crystal  symmetry  system  theory  volume per atom [Å^3/atom]
Ag2GaBSe3S  P1, #1  -  GGA-PBEsol  20.4
Hf2ZrN  Immm  -  LDA  16.8
ZnTlAlSeTe3  P1, #1  -  PET-OMAD-S (machine-learned potential)  30.0
ordered In0.75Ga0.25P0.75As0.25  Pm, #6  -  GGA-PBEsol  24.6
TeSe3  R-3c, #167  -  r²SCAN+D4  24.6
ordered Cs0.5Rb0.5Br  R-3m, #166  pressure: 3 GPa  AM05  38.7
In3GaAl2N6  P3m1, #156  -  r²SCAN+D3(BJ)-ATM  13.0
LiAg3TiSe4  P-43m, #215  -  HSE  26.1